Simulation summary

trigonal SrGeTeS₆ (P3̄1c) was studied in r2SCAN, where its formation energy from the elements equals -0.47 eV/atom.